Simulation summary

When O interstitial near the amorphous HfO₂/amorphous In₃GaZn₂O₈ interface (1.4 Å into the amorphous HfO₂ layer from interface #2, charge-0 geometry bonded to 2 Hf + 1 O, charge--2 geometry bonded to 2 Hf + 1 Zn) is calculated with TASK (remark: one site in one model; shallow levels aren't counted; the defect moves or rebonds away from this site), the lowest-formation-energy charge state with the Fermi level at the valence band edge of amorphous In₃GaZn₂O₈ is 0.00 e and the stable charge state with the Fermi level at the conduction band minimum of a-In₃GaZn₂O₈ is -2 e.